Computed values

According to r2SCAN+D3(BJ)-ATM, Cs2SCl4Br2 (space group I4/mmm) has an electron effective mass of 0.60 m₀. According to DFT (r2SCAN), ordered ZnS0.2Te0.8 (space group Imm2) has an electron effective mass of 0.14 m₀. According to vdW-DF2, magnesium cadmium zinc selenide (MgCd3Zn2Se6) (space group P1) has an electron effective mass of 0.06 m₀. According to rev-vdW-DF2, ZnCd5Se4Te2 (space group Cm) (remark: doubtful: the gap is so narrow that the bands may be inverted) has an electron effective mass of 0.04 m₀.